G-phase Zr6Ni16Ge7
functional: r²SCAN
formation energy per atom: -0.6 eV per atom